Calculated properties

Within ωB97X-D3(BJ), gaseous As(NCO)3⁻ (doublet, anion of: tris(isocyanato)arsine) is found to have a min. As-N distance (centre to ligand) of 1.849 Å, a largest As–N separation between centre and ligand of 2.197 Å, a smallest N–As–N bond angle of 86 degrees and a widest N–As–N angle of 172 degrees.